Calculated properties

compound  space group  case  method  remark  result
H-terminated 4H-SiC(0001) (one H per surface Si atom)  -  etch step (*C)3Si• + CHF3(g) → (*C)3SiF + CHF2(g) (the dangling bond taking F from CHF3), simulation cell of 0.98 nm²  transition-state theory on rev-vdW-DF2//r2SCAN+rVV10  r2SCAN+rVV10 missed its lab check on barriers; on the hexagonally stacked one of this polytype's two terraces; semilocal DFT tends to lower or remove radicals' barriers  log10 of the rate of crossing the barrier in s⁻¹ (from the gas at 1 Torr, per free site, 25 °C) -8.4; log10 of the rate of crossing the barrier in s⁻¹ (from the gas at 1 Torr, per free site, 250 °C) -3.6; log10 of the rate of crossing the barrier in s⁻¹ (from the gas at 1 Torr, per free site, 600 °C) -0.7; log10 of the rate constant of crossing the barrier in s⁻¹ (from the adsorbed state, 25 °C) 0.0
gas-phase dissociative ionization e⁻ + GeCl3(hfac) → GeCl2(hfac)⁺ + Cl + 2 e⁻  -  hfac: hexafluoroacetylacetonato  B2GP-PLYP-D3(BJ)//ωB97X-D3(BJ)  not checked against measurements  thermochemical threshold energy at 0 K 10.32 eV
pristine Ru(0001) slab  -  band of the symmetric Ru-N stretch of N bonded to two C and two Ru (mixed with the Ru-C stretch of CH2 bonded to N and Ru; one mode per cell) at the reacting site after the step NMe2* → MeN=CH2* + H* (earlier: NMe2 is adsorbed alone), in-plane cell area of 1.0 nm²  PBEsol  such values missed their lab check in r2SCAN+rVV10; the product may have lower forms  harmonic wavenumber 443 cm-1
In-Zn-O in the amorphous phase (In:Zn at. ratio 1:1)  -  In atom (with a share of the trapped electrons; neighbours O at 2.11, 2.22, 2.27 and 2.34 Å; nearest metal Zn at 2.57 Å; 1.97 Å from the defect) at an O vacancy with one H 2.0 Å away (charge -1; as H on metal; the missing O was bonded to 3 In and 1 Zn; the metals nearest to the vacant site are Zn at 1.5 Å, In at 2.0 Å, In at 2.3 Å, In at 2.8 Å and In at 3.0 Å)  r2SCAN  not checked against measurements; a learned potential made the glass; it may ionize in a larger cell; metals trap two of the electrons, and in HSE06 such forms are almost never as stable as charge +1; without the cell's charged background, about 0.2 eV higher per unit of positive charge; with the core hole its sign may differ  initial-state In 1s binding-energy shift (relative to its element's mean in the defect-free film) 0.06 eV; initial-state In 1s binding-energy shift (relative to the same atom without the defect) -0.05 eV
ordered Hf0.5Zr0.5O2  Pc, #7  Sr atom occupying a Hf lattice site complexed with an O-site vacancy, polar orthorhombic phase, Hf and Zr in alternate (001) planes, charge -2, on the O site with 2 Hf at 2.04 to 2.13 Å and 1 Zr at 2.17 Å, atom: Hf with 6 O at 2.03 to 2.24 Å, 2.2 Å from the defect  HSE06 ΔSCF on r2SCAN geometries  such values missed their lab check, which had only other elements; the frozen core may make Hf's shifts 10 to 20% too large  core-level Hf 4f binding-energy shift (relative to the perfect crystal) -1.03 eV
the gas-phase reaction Re(CF3)(CO)5 → Re(CO)5 + CF3  -  -  a collision-limit estimate on CCSD(T)//PBE0-D3(BJ)  not checked against measurements  log10 of an upper bound on the high-pressure rate constant in s⁻¹ (200 °C) -13.0; log10 of an upper bound on the high-pressure rate constant in s⁻¹ (300 °C) -7.4; log10 of an upper bound on the high-pressure rate constant in s⁻¹ (400 °C) -3.4
Ge(110), with one H on each top Ge atom  -  etch step (*Ge)(*GeH)2Ge• + CH3Cl(g) → (*Ge)(*GeH)2GeCl + CH3(g) (the dangling bond taking Cl from CH3Cl), 1.36 nm² cell  r2SCAN+rVV10  -  zero-point correction to the activation barrier (from the adsorbed state) -0.08 eV; zero-point correction to the transition-state energy (relative to the separated reactants) -0.07 eV; zero-point correction to the adsorption energy before reaction 0.01 eV; zero-point correction to the reaction energy (from the separated reactants to the separated products) -0.18 eV
adsorbate-free RuO2(110)  -  ordered monolayer of the alcohol C4H10O (R-OH → RO* + H*, R = butyl, H* on a surface anion), 5.1 × 10¹⁴ molecules/cm², 2 per cell  optB88-vdW on rev-vdW-DF2 geometries  this kind of calculation missed its lab check; r2SCAN+rVV10's magnetism here may be an artefact; such changes were mostly too negative; noisy by about 0.05 eV; protons moved, so the layer isn't quite the equation's product; without spin, though the layer may be magnetic  change in work function on coating -1.38 eV
initially bare tetragonal SrTiO3(001), TiO2-ended, after replacing 2.5 O per nm² by S  -  surface area of 1.21 nm² per cell  HSE06//r2SCAN+rVV10  a rebuilt layer, which a real surface needn't reach  highest occupied level of the slab's upper half (relative to vacuum) -6.60 eV; lowest unoccupied level of the slab's upper half (relative to vacuum) -3.27 eV
amorphous oxide with a metal composition of In:Ga:Zn = 1:2:1  -  O atom (bonded to 1 In, 1 Ga and 1 Zn; 2.68 Å from the defect) at an O vacancy (charge +2; the missing O was bonded to 1 In, 1 Ga and 1 Zn; nearest metals In at 2.1 Å, Zn at 2.3 Å, Ga at 2.6 Å, Ga at 3.7 Å and Ga at 3.9 Å)  LAK on r2SCAN geometries  such values missed their lab check; a learned potential made the glass  quadrupole coupling C_Q of ¹⁷O 4.81 MHz
reaction Al(C2H5)(dmap)* → Al(C2H5)* + dmap* on Al/Cu-terminated η2-CuAl(001) (axes b < c < a)  -  dmap: 1-dimethylamino-2-propoxide  r2SCAN+rVV10//rev-vdW-DF2  this method puts whole depositions too far uphill  reaction energy (each species adsorbed separately) 0.58 eV
hydroxylated monoclinic HfO2(001), with 7.6 bridging OH per nm²  -  Cl atom (in Cl2HHfO; bonded to Hf; one of 2 alike) of the adsorbed product of the step O-HfCl3* + H2O → O-HfCl2(OH)* + HCl (earlier: HfCl4 binds at O-H and loses Cl as HCl), coverage 0.95 per nm²  r2SCAN ΔSCF on r2SCAN+rVV10 geometries  not checked against measurements; the product may have lower forms  core-level Cl 2p3/2 binding-energy shift (relative to Cl bonded to Hf in gaseous HfCl4) -2.73 eV; initial-state part of the Cl 2p3/2 shift (relative to Cl bonded to Hf in gaseous HfCl4) -1.67 eV; final-state (screening) part of the Cl 2p3/2 shift (relative to Cl bonded to Hf in gaseous HfCl4) -1.06 eV
C-type yttrium oxide  -  F atom occupying an O lattice site complexed with a Zr atom occupying an Y lattice site, charge -2, on the Y site with 6 O at 2.25 to 2.33 Å, atom: F with 4 Y at 2.30 to 2.41 Å and 5 O at 2.57 to 2.71 Å, part of the defect  r2SCAN ΔSCF  such values missed their lab check, which had only other elements; the ground state's spin is unsure  core-level F 1s binding-energy shift (relative to F on O's site at charge +1) -2.07 eV; initial-state part of the F 1s shift (relative to F on O's site at charge +1) -1.90 eV; final-state (screening) part of the F 1s shift (relative to F on O's site at charge +1) -0.17 eV
layered hexagonal phase of AlN containing gallium at 8.33% and yttrium at 8.33% of the cation sites, constrained to stay flat  -  stress-free, Al40Ga4Y4N48 SQS supercell, one configuration  r2SCAN+rVV10  -  volume per cation site 20.81 Å³; c/a ratio 1.272
the aqueous equilibrium [Hg(C3H3O4)(H2O)4]⁺ ⇌ [Hg(C3H3O4)(OH)(H2O)2] + H2O + H⁺  -  ligand, in any protonation state: malonate  ωB97M-V/SMD//B3LYP-D4 with no outer waters and a literature proton hydration energy  this method missed its lab check; the method's mean absolute error on like measurements is 4.1 log units  pKa at 25 °C -2.0; standard Gibbs energy of reaction at 25 °C -11.3 kJ/mol
bare α-Al2O3(1-102)  -  S atom (in C2H5S; bonded to C, and to Al of the surface; accepting an H bond from O) of reacted EtSH (split into C2H5S (on Al) and H (on O)), coverage 0.82 per nm²  r2SCAN ΔSCF on r2SCAN+rVV10 geometries  its lab check passed, but had no case like this; other products may be lower  core-level S 2p3/2 binding energy (from the vacuum level of the adsorbate-free surface, calibrated to one measured line) 166.67 eV
Si- and Sn-codoped o-ZrO2 (Pca2₁), Si at 3.12% and Sn at 3.12% of the cation sublattice  -  σ = 0, Zr30SiSnO64 SQS (one configuration), homogeneous P reversal through Pbcm, O anions traversing the metal planes  LDA  the same calculation in r2SCAN+rVV10 missed its lab check; real films switch at far lower fields  intrinsic coercive field from the path's steepest slope (forward) 16.3 MV/cm; intrinsic coercive field from the path's steepest slope (backward) 18.0 MV/cm
diamond (carbon)  -  substitutional Be complexed with substitutional Sn, charge +1, spin 1/2, about Cs symmetry, nucleus: Sn with 6 C at 1.97 to 2.28 Å and 1 Be at 2.08 Å, part of the defect, 2.0 Å from the atom with the most spin  PBEsol on HSE06 geometries  -  net spin on the atom (in its Voronoi cell) 0.028 electrons
bromine-doped In2O3 (Ia-3) containing 9.5×10²⁰ cm⁻³ of substitutional Br_O (2.08% of that sublattice)  -  neutral dopants on a regular lattice, r2SCAN cell of the dopant-free crystal, SOC off  r2SCAN  not checked against measurements  number of free electrons per dopant 1
additional potassium atom in the amorphous Ru46W28N26 matrix  -  seeded in the largest open-volume sites and relaxed, site-averaged  r2SCAN  this method missed its lab check; a learned potential made the glass; single hops understate the barrier to diffusion  barrier of the easiest single hop 3.32 eV; solution energy at the easiest hop's saddle (against bulk K) 4.52 eV
AlHCl adsorbed on Al-terminated NiAl(100)  -  -  rev-vdW-DF2  -  shortest bond from adsorbate Al to surface Al 2.67 Å; shortest bond from adsorbate H to surface Al 1.70 Å; Al-Cl bond length within the adsorbate 2.13 Å; Al-H bond length within the adsorbate 1.79 Å
bare Al(111)  -  band of the Mo-F stretch of F bonded to Al and Mo (mixed with the Al-F stretch of F bonded to Al and Mo; the highest in wavenumber of 3 such; one mode per cell) at the reacting site after the step MoF6 → MoF5* + F*, 1.1 nm² cell  PBEsol  not checked against measurements; the product may have lower forms  infrared intensity (per cell, field normal to the surface) 0.0 km/mol
the gas-phase protolysis VCl4 + (CH3)2NNH2 → V(CH3N(CH3)NH)Cl3 + HCl  -  -  r2SCAN-D4//ωB97X-D3(BJ)  the same calculation in ωB97M-V missed its lab check on activation energies  activation enthalpy at 298 K (from separated reactants, doublet path) -30.3 kJ/mol
an SnS-type monolayer of PbGeS2 (Ge and S above, Pb and S below)  -  relaxed from a polar start  r2SCAN  not checked against measurements  effective charge of a metal atom over its polar displacement 4.1 e
the aqueous cleavage of the Si-N bond of Si(NH2)2(OH)-NHSiH3 (a cluster model of silicon nitride) by F⁻  -  1 further explicit water, etchant at 1 mol/L, associative path  ωB97M-V/SMD//B3LYP-D4  this method missed its lab check; with so few waters the barrier may be far off; ωB97M-V's Si-N barriers are far below those from measured etch rates  Gibbs energy barrier at 25 °C (largest rise from the reactants or any minimum reached first) 47.4 kJ/mol; log10 of the Eyring rate per bond in s⁻¹ (25 °C, 1 mol/L of etchant) 4.5; log10 of the second-order Eyring rate constant per bond in L mol⁻¹ s⁻¹ (25 °C, dilute limit) 4.7
tantalum nitride (TaN)  P-6m2, #187  cleavage fracture on a (10-10) plane decorated with Pd_Ta substitutional defects, WC-type structure, 2.95 Pd per nm² or 1 per 4 primitive surface cells, neutral cell, cleaved between planes 1.70 Å apart, N-terminated on one side and Ta-terminated on the other  r2SCAN+rVV10 on r2SCAN geometries  not checked against measurements; r2SCAN probably overstates the clean faces' magnetism  change in the rigid work of separation per Pd atom (from the pure crystal's) -4.56 eV; peak traction (in rigid separation, estimated at r2SCAN's peak opening) 45.0 GPa; relative change in the peak traction (from the pure crystal's, estimated at r2SCAN's peak opening) -30.7 %
CH3CH2CH3 adsorbed on Ir(100)  -  -  r2SCAN+rVV10//rev-vdW-DF2  the same calculation in rev-vdW-DF2 missed its lab check  adsorption energy (negative if bound) -0.58 eV; formation energy (against CH4(g) and H2(g)) 0.93 eV
an O dangling bond (backed by three Hf) near the interface of amorphous HfO2 on monolayer MoS2  -  1.4 Å into the amorphous HfO2 from interface 2, total charge 0, reaction: O-H → bare O + H on a nearby anion  RPBE  one path at one site in one model; not checked against measurements  forward barrier 0.32 eV; reverse barrier 0.34 eV; reaction energy (final less initial state) -0.02 eV
monoclinic zirconia  P21/c, #14  Cl atom occupying an O lattice site complexed with a La atom occupying a Zr lattice site, charge -1, spin 1/2, on the O site with 3 Zr at a mean 2.09 Å, about C1 symmetry, nucleus: O with 4 Zr at 2.11 to 2.38 Å, 2.13 Å from the atom with the most spin  PBEsol on HSE06 geometries  the sign means little, as η is near 1  quadrupole coupling eQVzz/h of ¹⁷O 0.43 MHz
bare Co(0001)  -  reaction OMe* → O* + CH3* (ligand's decomposition on a metal; following MeOH → OMe* + H), 0.84 nm² cell  rev-vdW-DF2//r2SCAN+rVV10  not checked against measurements  activation barrier 1.37 eV; reverse barrier 1.68 eV
a bilayer of ZrSSe (Se-Zr-S from the bottom) on ZrSe2 in AbC BcA stacking  -  sites lettered from the bottom, anions in capitals, strained to a common lattice  LDA  not checked against measurements; rough, as the gap is nearly or fully closed  valence band maximum relative to the vacuum above -5.527 eV; conduction band minimum relative to the vacuum above -5.478 eV
a-Al2O3/a-SiO2 stack  -  O atom (bonded to 1 Si at 1.68 Å and 2 Al at 1.89 to 1.97 Å; 2.3 Å from the defect's centre; 0.6 Å into the amorphous SiO2 from the interface) at an O vacancy with added H (charge -1; 1.4 Å into the amorphous Al2O3 from the interface) in a stack  PBEsol ΔSCF on HSE06 geometries  atoms' shifts narrowly missed their lab check; one small model of the interface; includes a wider rearrangement of the stack; includes this model's interface dipole  core-level O 1s binding-energy shift (relative to the mean line inside the amorphous Al2O3 without the defect) 0.57 eV; initial-state part of the O 1s shift (relative to the mean line inside the amorphous Al2O3 without the defect) 0.65 eV; final-state (screening) part of the O 1s shift (relative to the mean line inside the amorphous Al2O3 without the defect) -0.08 eV